crystal & symmetry & case & functional & remark & result \\
\hline
Al(CH3CH(CH2)CH3)2Cp adsorbed on Al/Rh-terminated RhAl(110) & - & - & RPBE//rev-vdW-DF2 & the same calculation in rev-vdW-DF2 missed its lab check; some starts fell apart, so it may be short-lived & energy of formation from gaseous Al(CH$_3$CH(CH$_2$)CH$_3$)2Cp -0.08 eV; reaction energy of formation from solid aluminum, gaseous CH$_4$ and gaseous H$_2$ 12.77 eV \\
gaseous RhCl(PF3) & - & name: chloro(trifluorophosphine)rhodium & B2GP-PLYP-D3(BJ)//ωB97X-D3(BJ) & not checked against measurements; a ground state's spin is unsure & VIE 9.77 eV; adiabatic ionization energy (AIE) 8.72 eV; vertical first electron affinity 2.94 eV; AEA 3.29 eV \\
GaInZnO$_4$ & No. 160 & erbium substituting for gallium, ordered structure, neutral charge state & PBEsol (partly with r²SCAN force constants) + T-matrix & not checked against measurements; the real, disordered material conducts heat much less well & resonant frequency of phonon–defect scattering 2.2 THz \\
gaseous Ru(cod)(CO)3⁻ & - & doublet, rearranged, anion of: tricarbonyl(1,5-cyclooctadiene)ruthenium & ωB97X-D3(BJ) & - & Ru Hirshfeld charge 0.22 e; spin population (Hirshfeld) of the ruthenium atom 0.52 \\
α-cristobalite SiO2(101) with 4.9 F per nm² & - & etch step (*O)3SiF + CF3(g) → (*O)2SiF• + *OCF3 (CF3• breaking the Si-O back bond, from the O side), 1.63 nm² cell & r²SCAN+rVV10 & - & ZPE correction to the activation energy from the adsorbed state -0.04 eV; ZPE(TS) − ZPE(separated reactants) -0.03 eV; ZPE correction to the adsorption energy before reaction 0.01 eV \\
an isolated pair of neutral Te and Cs atoms & - & lowest electronic state found, relative to the separate atoms & scalar-relativistic r²SCAN & not checked against measurements & pair interaction energy at an interatomic distance of 0.8 Å 803.5 eV; pair interaction energy at an interatomic distance of 0.9 Å 517.9 eV; pair interaction energy at an interatomic distance of 1 Å 338.7 eV; pair interaction energy at an interatomic distance of 1.1 Å 228.1 eV; pair interaction energy at an interatomic distance of 1.2 Å 157.6 eV; pair interaction energy at an interatomic distance of 1.3 Å 110.9 eV \\
a shorted capacitor of polar (Pca21) Hf0.5Zr0.5O2 (001) between Mo(110) electrodes & - & 8 cation planes thick, ordered alloy, bcc Mo strained to fit the film, abrupt single-domain model, polarization counted from cubic fluorite, with 1/2 N added for each outermost cation at its top interface, polarized away from the top interface & LDA on r²SCAN+rVV10 geometries & not checked against measurements; includes any change in the interface's reconstruction & uncorrected N incorporation energy at the stoichiometric interface, referenced to N$_2$ at 0 K -2.24 eV per N added \\
Ge-Ge bond breaking by H$_3$PO$_4$ in aqueous germanium etching (cluster model GeH$_2$(GeH$_3$)-GeH$_3$) & - & 3 more waters included explicitly, 1 mol dm⁻³ etchant, proceeds directly with no adduct & PBE0-D3(BJ)/SMD//B3LYP-D4 & this method missed its lab check; the change with temperature is unreliable; ωB97M-V's barriers for Ge and SiGe are far above those from measured etch rates & log₁₀(k$_{TST}$/s⁻¹) per bond (80 °C, [etchant] = 1 M) -13.6; log₁₀(k$_{TST}$/s⁻¹) per bond (160 °C, [etchant] = 1 M) -10.5 \\
Si$_2$N$_2$O in the amorphous state & - & one He atom, saddle-point configuration at one model cell's migration bottleneck, inside a ring containing 6 Si, 5 N and 1 O, centre 1.97 Å from the nearest atom of the guest-free glass, minimum guest–host distance 2.09 Å (He–O) & r²SCAN+rVV10 & a learned potential made the glass & rigid-host harmonic ω$_{max}$ of the guest 700 cm⁻¹; ω$_{harm}$ of the guest (2nd highest mode, fixed host) 340 cm⁻¹ \\
clean Ru(0001) & - & reaction C4H9S* → C4H9* + S* at a full inhibitor layer of butanethiol (bound by BuSH → C4H9S* + ½ H2; 5.7 per nm²), 1.57 nm² periodic slab model & RPBE//r²SCAN+rVV10 & r2SCAN+rVV10 missed its lab check on layers' densities and losses; the products may lie far above their lowest places & ΔE$_r$ (products adsorbed on the surface) 0.51 eV \\
Al-terminated Al$_3$Ta(110) with one Al atom in the surface plane replaced by C & - & relaxed C position: off-site & rev-vdW-DF2 & - & C height above the topmost atoms of the clean surface -0.85 Å; off-center displacement of C 1.40 Å; closest carbon–aluminum contact distance 2.00 Å; closest carbon–tantalum contact distance 2.07 Å; Bader charge on C -2.44 e; maximum host-atom displacement 0.20 Å \\
titanium-doped HfO$_2$ in the polar Pca2_1 phase, Ti on 3.12% of cation sites & - & stress-free, one Hf$_{31}$TiO$_{64}$ SQS, most favourable unconstrained ferroelectric reversal path identified in a cell of 32 f.u. & r²SCAN+rVV10 & not checked against measurements & barrier height for polarization switching 60.2 meV per formula unit \\
aqueous cleavage of the B-O bond of [B(OH)F2-OSiH3]⁻ (a cluster model of borosilicate glass) by F⁻ & - & extra explicit H2O: 3, etchant: 1 mol/L, mechanism: dissociative & r²SCAN-D4/SMD//B3LYP-D4 & this method missed its lab check; no saddle was found, so a constrained structure stands in for it; in ωB97M-V/SMD it lies below a neighboring minimum, so is no barrier from that side; continuum solvation is poor at so high a charge & Gibbs energy of the first transition state relative to the separated reactants (B-O breaks, 25 °C) 107.8 kJ/mol; free energy of the second transition state (formation of the B–F bond) relative to the isolated reactants at 25 °C 107.0 kJ/mol \\
loss of one H atom from adsorbed CH$_3$NC to the Mo(111) surface, leaving CH$_2$NC* and H* & - & - & r²SCAN+rVV10//rev-vdW-DF2 & not checked against measurements & ΔE of reaction with adsorbates at infinite separation -0.15 eV \\
8-formula-unit anatase TiO$_2$ cell containing 1 substitutional Sr_Ti and 2 interstitial H_i & - & lowest-energy config. found, stress σ = 0, s.g. P2, ideal anatase axes a ≤ b & PBEsol & not checked against measurements; includes local shifts around the defects & mean polar off-centring of titanium along the a axis 0.029 Å; mean Ti polar displacement ⟨u$_b$⟩ 0.029 Å; mean Ti polar displacement ⟨u$_c$⟩ 0.000 Å; ionic polarization P$_{ion}$ (nominal charges) 3.2 μC/cm² \\
HCl adsorbed on hydroxylated MgO(111), with 13.1 bridging OH per nm² & - & coverage 1.09 per nm², reacted: split into Cl (unbound) and H (on O), 1 Cl-H bond opened & ωB97M-V//r²SCAN+rVV10 & not checked against measurements; other products may be lower & adsorption energy of the reacted state relative to the gas-phase molecule (negative if exothermic) -1.00 eV \\
the aqueous equilibrium [Ru(OH)(H2O)5]⁺ ⇌ [Ru(OH)2(H2O)4] + H⁺ & - & - & r²SCAN-D4/SMD//B3LYP-D4 with 12 explicit outer waters & the same calculation in ωB97M-V/SMD missed its lab check; the method's mean absolute error on like measurements is 2.6 log units & pK_a at 25 °C 7.5 \\
SiI$_3$N(CH$_3$)$_2$ on the Si-terminated C49-TiSi$_2$(021) surface (a < c < b) & - & - & RPBE//rev-vdW-DF2 & the same calculation in rev-vdW-DF2 missed its lab check; some starts fell apart, so it may be short-lived & adsorption energy ΔE$_{ads}$ (exothermic negative) 0.58 eV; E$_{form}$ relative to CH$_4$, NH$_3$, SiH$_4$, HI and H$_2$ gases 0.80 eV \\
gas-phase reaction WOCl4(PH3) → WOCl4 + PH3 & - & - & CCSD(T)//PBE0-D3(BJ) & - & bond strength as the dissociation enthalpy at T = 298 K 43.4 kJ/mol \\
gaseous IrCp(OH2) & - & name: aqua(cyclopentadienyl)iridium & PBE0-D3(BJ)//ωB97X-D3(BJ) & not checked against measurements & vertical detachment energy of the anion (weakly bound fragments) 1.58 eV \\
delta-TaN & Fm-3m & r2SCAN structure & HSE06 & the lattice has imaginary phonons at 295 K in one or more functionals & Fermi velocity averaged over the Fermi surface 13.0 ×10⁵ m/s \\
hexagonal La$_2$O$_3$ & No. 164 & Ar$_{\mathrm{i}}$ migration, path: the lowest for long-range travel within one plane, charge 0 & r2SCAN & not checked against measurements & activation barrier for hopping 0.90 eV \\
e + WI → W+ + I- + e (ion-pair production, gas phase) & - & - & B2GP-PLYP-D3(BJ)//ωB97X-D3(BJ) & not checked against measurements; includes a large, rough spin-orbit shift & thermodynamic threshold (T = 0 K) 7.72 eV \\
clean GaSb (110) & - & reaction In (adatom) + Ga (top layer) → In (top layer) + Ga (adatom) (an adatom's exchange into the top layer), 1.58 nm² simulation cell & r²SCAN+rVV10 & - & ZPE correction to E$_a$ -0.01 eV; change in zero-point energy on reaction 0.00 eV \\